Relaxed structures from a DFT study of Si on Al's site at the As core of the 90° Shockley partial in AlAs (F-43m)

They can include metastable forms and reference structures, such as a clean host or a free molecule. Learned potentials proposed many of the starting structures, and made any amorphous part.

The defect in the dipole's cell (Al287As288Si, charge +1), relaxed in r2SCAN:
576
Lattice="19.6482 -19.728 0.0167 22.0094 19.728 -0.0284 0 0 16.0645" pbc="T T T"
Al 22.738 -16.024 0.011
As 15.687 -13.547 0.01
Al 18.017 -12.726 0.009
As 10.991 -10.269 0.021
As 17.981 -10.265 0.007
Al 20.305 -9.448 0.005
As 20.341 -6.986 0.006
As 27.221 -7.01 0.003
Al 22.659 -6.162 0.004
Al 29.528 -6.238 0.023
Al 8.612 -6.124 0.017
As 29.581 -3.765 0.02
As 8.518 -3.669 0.017
As 22.79 -3.697 0.002
Al 3.814 -2.864 0.008
Al 18.212 -2.868 0.002
Al 25.109 -2.869 -0.004
As 18.586 -0.426 -0.005
Al 1.099 0.418 0.011
Al 7.93 0.401 0.038
As 21.199 2.877 -0.003
As 35.499 2.854 0.021
Al 23.524 3.717 -0.004
Al 37.828 3.726 -0.012
Al 16.689 3.756 0
As 30.665 6.088 0.027
As 16.755 6.199 0.008
As 23.636 6.174 0
Al 19.05 7.002 0.002
Al 25.963 6.992 0.007
Al 32.994 6.973 0.005
As 12.154 9.419 -0.01
As 19.066 9.456 0.006
As 26 9.453 0.001
Al 14.455 10.208 0.03
Al 21.366 10.283 -0.003
Al 28.328 10.277 0.011
As 21.322 12.744 -0.009
As 28.3 12.742 -0.006
Al 16.716 13.481 -0.005
Al 23.631 13.568 -0.012
As 23.51 16.027 -0.026
As 3.433 -0.418 0.069
Al 30.63 3.605 0.122
As 14.427 12.661 0.077
Al 31.892 -3.064 0.198
Al 13.98 0.613 0.251
As 32.446 -0.627 0.663
Al 11.653 0.603 1.36
As 34.75 -0.6 1.731
As 12.26 -3.576 1.858
Al 24.369 0.431 1.944
As 10.971 2.93 1.92
As 16.985 -16.839 2.014
Al 19.302 -16.011 2.018
As 19.177 -13.555 2.015
As 26.066 -13.528 1.99
Al 14.488 -12.75 2.021
Al 21.491 -12.736 2.014
As 14.478 -10.273 2.014
As 21.452 -10.277 2.011
As 28.336 -10.28 1.998
Al 23.759 -9.452 2.012
Al 30.651 -9.532 2.01
Al 9.83 -9.398 2.034
Al 16.818 -9.443 2.017
As 30.639 -7.093 2.017
As 16.858 -6.975 2.021
As 23.786 -6.993 2.01
As 9.843 -6.907 2.022
Al 19.195 -6.158 2.016
Al 26.094 -6.192 2.01
Al 12.194 -6.059 1.953
As 5.03 -3.672 2.025
As 19.332 -3.696 2.02
As 26.191 -3.727 2.005
Al 35.141 -3.037 2.007
Al 21.669 -2.86 2.007
Al 28.493 -2.944 2.026
Al 14.704 -2.816 1.987
As 28.844 -0.482 1.952
As 22.025 -0.409 1.99
Al 17.55 0.409 2.034
Al 39.315 0.437 1.962
As 4.228 2.868 1.998
As 17.771 2.87 2.008
As 24.697 2.879 1.994
Al 34.214 3.606 2.026
Al 20.071 3.706 2.01
Al 27.057 3.688 2.011
Al 6.492 3.752 1.962
Al 13.236 3.791 1.971
As 34.155 6.093 2.005
As 13.296 6.229 2.006
As 20.18 6.166 2.01
As 27.144 6.152 2.009
Al 8.715 7.005 1.957
Al 15.604 6.984 2.016
Al 22.486 7.001 2.01
Al 29.491 6.951 2.045
As 15.612 9.43 2.033
As 29.52 9.438 2.016
As 22.522 9.463 2.008
Al 17.906 10.252 2.014
Al 24.838 10.291 2.008
As 17.864 12.711 2.013
As 24.809 12.755 2
Al 20.156 13.547 2
Al 27.132 13.593 2.004
As 20.033 16.008 1.983
Al 22.324 16.85 1.98
As 21.98 19.304 1.98
Al 32.923 -6.302 2.117
Al 7.357 -2.792 2.059
As 15.275 -0.421 2.065
Al 4.642 0.422 2.053
As 7.021 -0.345 2.179
As 31.783 2.778 2.161
As 32.877 -3.847 2.253
Al 31.062 0.429 2.455
As 11.796 -0.389 3.677
Al 11.204 -2.76 3.928
As 38.107 -0.421 3.91
Al 27.701 0.417 3.912
Al 35.738 0.433 3.89
Al 9.868 3.78 3.949
As 20.446 -16.852 4.023
Al 22.75 -16.025 4.026
As 15.683 -13.56 4.022
As 22.631 -13.569 4.021
Al 18.013 -12.735 4.022
Al 24.931 -12.746 4.014
As 10.994 -10.271 4.035
As 17.982 -10.275 4.02
As 24.884 -10.293 4.016
Al 20.305 -9.454 4.019
Al 27.187 -9.502 4.01
Al 13.32 -9.395 4.015
As 27.182 -7.059 4.017
As 20.344 -6.993 4.018
As 13.339 -6.907 3.994
Al 29.495 -6.349 4.026
Al 22.658 -6.164 4.017
Al 15.7 -6.119 4.027
Al 8.685 -6.006 4.033
As 29.49 -3.926 4.012
As 36.273 -3.764 4.037
As 15.805 -3.654 4.037
As 22.786 -3.703 4.013
As 8.714 -3.491 4.038
Al 3.792 -2.874 4.023
Al 18.188 -2.85 4.025
Al 25.101 -2.88 4.01
As 3.438 -0.423 4.015
As 25.405 -0.423 3.981
Al 1.12 0.423 3.994
Al 14.094 0.391 4.039
Al 20.924 0.423 4.033
As 28.217 2.839 4.035
As 14.327 2.863 3.965
As 21.214 2.877 4.014
As 35.458 2.87 4.011
As 7.566 3.011 3.997
Al 16.624 3.686 4.008
Al 23.539 3.713 4.008
Al 37.806 3.71 3.986
As 16.723 6.146 4.021
As 9.858 6.227 3.96
As 23.652 6.177 4.012
Al 12.155 7.01 4.008
Al 19.024 6.972 4.016
Al 25.979 7.005 4.016
Al 32.994 6.971 4.021
As 19.053 9.431 4.018
As 12.148 9.45 4.018
As 26.024 9.475 4.012
Al 14.459 10.209 4.044
Al 21.354 10.269 4.015
Al 28.357 10.317 4.018
As 21.313 12.73 4.008
As 28.362 12.804 4.006
Al 16.716 13.501 4.027
Al 23.62 13.558 4.004
As 23.494 16.016 3.991
Al 18.876 16.852 3.98
As 18.585 -0.409 4.082
As 30.653 6.108 4.08
As 14.44 12.652 4.083
Al 30.62 3.63 4.154
Al 31.694 -3.044 4.27
Al 8.044 0.61 4.272
As 31.197 -0.623 4.783
Al 10.367 0.6 5.383
As 28.89 -0.619 5.784
As 34.805 -0.479 5.922
Al 39.3 0.425 5.934
As 10.981 2.933 5.936
As 16.96 -16.85 6.023
Al 19.286 -16.023 6.029
As 19.168 -13.564 6.032
As 26.063 -13.528 6.037
Al 14.52 -12.714 6.03
Al 21.484 -12.745 6.03
As 21.444 -10.285 6.029
As 28.337 -10.281 6.019
As 14.495 -10.247 6.019
Al 23.751 -9.461 6.022
Al 30.646 -9.511 6.045
Al 9.831 -9.397 6.041
Al 16.831 -9.435 6.027
As 16.871 -6.975 6.022
As 23.773 -7.006 6.026
As 9.842 -6.907 6.038
Al 19.206 -6.158 6.026
Al 26.081 -6.219 6.026
Al 12.191 -6.057 6.022
As 26.158 -3.764 6.024
As 5.006 -3.704 6.023
As 19.343 -3.7 6.022
As 12.251 -3.571 6.023
Al 28.463 -3.04 6.006
Al 21.679 -2.864 6.024
Al 35.123 -2.945 6.033
Al 7.321 -2.81 6.029
As 22.048 -0.417 6.032
Al 24.364 0.441 6.012
As 4.218 2.873 6.024
As 17.748 2.866 6.02
As 24.685 2.889 6.023
Al 13.268 3.723 5.981
Al 20.061 3.696 6.018
Al 27.033 3.707 6.022
Al 6.492 3.751 6.03
As 13.291 6.177 6.002
As 20.174 6.159 6.023
As 27.136 6.169 6.03
As 34.201 6.169 6.025
Al 8.717 7 5.98
Al 15.591 6.97 6.029
Al 22.484 6.991 6.019
As 15.606 9.421 6.049
As 22.518 9.453 6.021
As 29.514 9.464 6.035
Al 17.905 10.238 6.026
Al 24.836 10.278 6.02
As 17.872 12.692 6.023
As 24.799 12.739 6.012
Al 20.155 13.553 6.013
Al 27.121 13.568 6.009
As 20.032 16.018 5.992
Al 22.324 16.856 5.996
As 21.998 19.315 5.97
As 30.638 -7.069 6.054
Al 32.937 -6.304 6.108
Al 14.666 -2.792 6.063
As 6.745 -0.412 6.104
Al 4.472 0.411 6.062
Al 17.382 0.419 6.074
Al 34.277 3.71 6.051
Al 29.476 6.988 6.064
As 32.907 -3.86 6.192
As 14.997 -0.347 6.186
As 31.947 2.838 6.172
Al 32.595 0.461 6.475
As 10.22 -0.407 7.683
Al 10.838 -2.785 7.937
Al 27.959 0.421 7.928
Al 35.966 0.407 7.876
As 20.434 -16.855 8.039
Al 22.737 -16.025 8.043
As 15.685 -13.552 8.041
As 22.633 -13.563 8.039
Al 18.014 -12.729 8.041
Al 24.924 -12.704 8.031
As 17.981 -10.267 8.039
As 24.897 -10.253 8.033
Al 27.207 -9.463 8.026
Al 13.329 -9.42 8.031
Al 20.305 -9.448 8.038
As 13.369 -6.95 8.009
As 20.342 -6.986 8.039
As 27.226 -7.005 8.035
Al 22.661 -6.161 8.036
Al 8.611 -6.124 8.05
Al 15.72 -6.144 8.032
As 36.275 -3.797 8.019
As 8.517 -3.669 8.05
As 15.854 -3.689 8.028
As 22.796 -3.695 8.035
Al 3.812 -2.865 8.041
Al 18.213 -2.867 8.034
Al 25.117 -2.866 8.027
As 18.589 -0.425 8.028
As 25.578 -0.419 7.961
As 38.261 -0.433 7.973
Al 1.092 0.416 8.047
Al 20.906 0.426 8.017
As 35.478 2.839 8.036
As 7.629 2.876 8.011
As 21.2 2.878 8.029
As 28.249 2.86 8.009
As 14.406 3.013 8.016
Al 23.526 3.717 8.028
Al 37.807 3.717 8.015
Al 9.885 3.762 7.951
Al 16.689 3.757 8.031
As 9.854 6.207 7.983
As 16.755 6.2 8.037
As 23.638 6.174 8.033
Al 12.16 6.976 8.011
Al 19.049 7.004 8.033
Al 25.966 6.991 8.039
Al 32.992 6.985 8.033
As 12.153 9.419 8.023
As 19.065 9.458 8.038
As 26.001 9.453 8.034
Al 21.365 10.285 8.029
Al 28.329 10.277 8.046
As 21.32 12.745 8.024
As 28.301 12.741 8.028
Al 16.717 13.479 8.027
Al 23.629 13.569 8.02
As 23.506 16.028 8.007
Al 18.883 16.83 8.006
As 10.992 -10.259 8.054
Al 29.533 -6.225 8.055
As 29.601 -3.753 8.05
As 3.429 -0.418 8.103
Al 7.929 0.401 8.07
Al 30.633 3.643 8.123
As 30.657 6.12 8.071
Al 14.454 10.211 8.059
As 14.428 12.662 8.102
Al 31.913 -3.025 8.256
Al 13.979 0.613 8.283
As 32.476 -0.615 8.765
Al 11.652 0.603 9.392
As 34.774 -0.619 9.765
As 12.26 -3.576 9.891
As 16.981 -16.841 10.041
Al 19.299 -16.012 10.047
As 19.176 -13.556 10.047
As 26.066 -13.528 10.023
Al 14.488 -12.75 10.049
Al 21.49 -12.736 10.045
As 14.479 -10.272 10.045
As 21.453 -10.277 10.043
As 28.336 -10.28 10.03
Al 23.76 -9.451 10.044
Al 30.65 -9.531 10.043
Al 16.818 -9.443 10.049
As 30.64 -7.091 10.049
As 23.789 -6.992 10.043
Al 19.196 -6.158 10.047
Al 26.097 -6.189 10.04
Al 12.194 -6.058 9.985
As 26.198 -3.723 10.037
Al 35.151 -3.05 10.042
Al 21.672 -2.859 10.037
Al 28.502 -2.939 10.048
Al 14.704 -2.815 10.019
As 28.872 -0.476 10.001
As 22.033 -0.408 10.022
Al 24.382 0.429 9.972
Al 39.306 0.435 10.006
As 4.228 2.868 10.03
As 10.971 2.929 9.953
As 17.771 2.871 10.04
As 24.699 2.878 10.027
Al 34.213 3.61 10.042
Al 20.071 3.707 10.041
Al 27.059 3.685 10.034
Al 6.492 3.752 9.994
Al 13.236 3.791 10.003
As 34.155 6.096 10.031
As 13.296 6.228 10.037
As 20.179 6.167 10.042
As 27.145 6.15 10.044
Al 8.715 7.005 9.989
Al 15.604 6.982 10.046
Al 22.486 7.002 10.041
As 22.521 9.464 10.039
Al 17.905 10.253 10.048
Al 24.838 10.291 10.04
As 17.863 12.712 10.049
As 24.809 12.755 10.032
Al 20.155 13.548 10.034
Al 27.132 13.592 10.037
As 20.03 16.009 10.019
Al 22.321 16.85 10.016
As 21.974 19.304 10.022
Al 9.831 -9.397 10.068
As 16.858 -6.975 10.053
As 9.843 -6.907 10.056
As 5.029 -3.672 10.057
As 19.334 -3.695 10.052
Al 7.357 -2.793 10.091
As 15.274 -0.421 10.097
Al 4.641 0.422 10.085
Al 17.549 0.41 10.065
Al 29.49 6.955 10.086
As 15.612 9.428 10.061
As 29.52 9.44 10.058
Al 32.93 -6.319 10.151
As 7.02 -0.345 10.211
As 31.781 2.793 10.179
As 32.893 -3.874 10.289
Al 31.1 0.438 10.49
As 11.796 -0.389 11.708
Al 27.706 0.416 11.945
Al 35.714 0.442 11.878
Al 24.932 -12.745 12.046
As 24.886 -10.291 12.048
Al 27.189 -9.498 12.041
Al 13.319 -9.398 12.046
As 27.187 -7.054 12.049
As 13.338 -6.91 12.026
Al 22.659 -6.164 12.048
As 29.492 -3.91 12.045
As 22.786 -3.703 12.044
Al 25.101 -2.881 12.039
Al 11.204 -2.76 11.961
As 3.439 -0.422 12.048
As 25.41 -0.425 12.017
As 38.084 -0.421 11.964
Al 1.121 0.424 12.029
As 14.326 2.863 11.997
As 21.213 2.877 12.045
As 35.466 2.875 12.027
As 7.566 3.011 12.029
Al 16.623 3.686 12.039
Al 23.538 3.714 12.038
Al 37.816 3.713 12.014
Al 9.867 3.779 11.981
As 9.858 6.226 11.992
As 23.65 6.177 12.044
Al 12.155 7.008 12.04
Al 19.023 6.972 12.048
Al 25.976 7.005 12.047
Al 32.997 6.962 12.049
As 12.148 9.448 12.049
As 26.024 9.475 12.045
Al 21.353 10.269 12.047
As 21.313 12.73 12.04
As 28.361 12.805 12.04
Al 23.62 13.558 12.037
As 23.495 16.016 12.024
Al 18.877 16.853 12.019
As 20.446 -16.851 12.054
Al 22.75 -16.024 12.058
As 15.682 -13.559 12.053
As 22.632 -13.568 12.053
Al 18.013 -12.734 12.053
As 10.993 -10.278 12.068
As 17.982 -10.274 12.052
Al 20.306 -9.454 12.051
As 20.344 -6.993 12.05
Al 29.5 -6.342 12.057
Al 15.699 -6.121 12.059
Al 8.685 -6.006 12.067
As 36.274 -3.762 12.082
As 15.804 -3.655 12.069
As 8.714 -3.492 12.07
Al 3.793 -2.874 12.056
Al 18.187 -2.851 12.056
As 18.584 -0.409 12.112
Al 14.094 0.39 12.071
Al 20.923 0.424 12.06
As 28.211 2.837 12.071
As 16.722 6.146 12.053
As 30.66 6.088 12.127
As 19.052 9.431 12.051
Al 14.464 10.195 12.077
Al 28.355 10.319 12.054
As 14.448 12.634 12.116
Al 16.717 13.498 12.067
Al 30.611 3.605 12.164
Al 31.715 -3.079 12.299
Al 8.045 0.61 12.302
As 31.184 -0.627 12.872
Al 10.368 0.6 13.416
As 28.872 -0.611 13.848
Al 28.456 -3.043 14.043
As 34.763 -0.436 13.958
Al 24.353 0.443 14.038
Al 39.3 0.431 13.966
As 10.98 2.933 13.969
Al 13.268 3.722 14.014
Al 20.06 3.695 14.049
As 13.291 6.176 14.034
Al 8.717 6.998 14.012
As 24.8 12.739 14.044
Al 20.158 13.551 14.046
Al 27.121 13.57 14.042
As 20.035 16.017 14.027
Al 22.327 16.857 14.029
As 21.996 19.316 14.004
As 16.965 -16.845 14.055
Al 19.291 -16.02 14.061
As 19.169 -13.562 14.064
As 26.063 -13.528 14.069
Al 14.519 -12.722 14.062
Al 21.486 -12.744 14.062
As 14.491 -10.254 14.051
As 21.445 -10.284 14.061
As 28.336 -10.282 14.051
Al 23.752 -9.461 14.054
Al 30.645 -9.516 14.075
Al 9.831 -9.402 14.074
Al 16.828 -9.439 14.059
As 30.636 -7.073 14.085
As 16.869 -6.978 14.054
As 23.773 -7.005 14.058
As 9.842 -6.912 14.071
Al 32.942 -6.337 14.138
Al 19.204 -6.16 14.057
Al 26.081 -6.22 14.058
Al 12.191 -6.06 14.054
As 26.152 -3.763 14.057
As 5.007 -3.703 14.055
As 19.341 -3.702 14.053
As 12.25 -3.573 14.055
Al 35.106 -2.959 14.072
Al 21.676 -2.865 14.055
Al 7.322 -2.81 14.061
Al 14.665 -2.793 14.095
As 6.748 -0.412 14.135
As 22.041 -0.417 14.061
Al 4.475 0.412 14.094
Al 17.38 0.418 14.106
As 4.218 2.873 14.056
As 17.747 2.866 14.053
As 24.682 2.89 14.054
Al 27.028 3.711 14.056
Al 34.328 3.692 14.085
Al 6.492 3.751 14.062
As 34.194 6.15 14.058
As 20.173 6.158 14.055
As 27.133 6.17 14.063
Al 15.593 6.967 14.063
Al 22.483 6.991 14.051
Al 29.474 6.979 14.099
As 15.608 9.417 14.085
As 22.518 9.453 14.053
As 29.514 9.456 14.068
Al 17.906 10.235 14.06
Al 24.834 10.278 14.052
As 17.874 12.691 14.06
As 32.907 -3.89 14.222
As 14.996 -0.348 14.218
As 31.998 2.762 14.224
Si 32.584 0.412 14.493
As 10.222 -0.407 15.715
Al 35.961 0.433 15.935
As 13.368 -6.954 16.041
Al 10.838 -2.786 15.969
As 25.551 -0.42 15.99
As 38.247 -0.432 15.996
Al 20.901 0.425 16.049
Al 27.916 0.427 15.977
As 7.629 2.876 16.043
As 28.241 2.859 16.043
As 14.406 3.013 16.048
Al 9.885 3.762 15.984
As 9.854 6.207 16.015
Al 12.16 6.976 16.044
Al 18.884 16.829 16.037
As 20.435 -16.853 16.072
As 22.633 -13.563 16.071
Al 24.924 -12.705 16.064
As 24.895 -10.255 16.065
Al 27.206 -9.467 16.058
Al 13.327 -9.425 16.064
Al 15.719 -6.146 16.064
As 36.271 -3.788 16.053
As 15.853 -3.691 16.06
